Simulation summary

Mg2La8Ag4ZnCu in P2/m
functional: GGA-PBEsol
remark: doubtful: the cell and its end members may not have kept one structure
energy of mixing from MgLa4Ag2Zn and MgLa4Ag2Cu in the R-3m structure: -2.656 meV/atom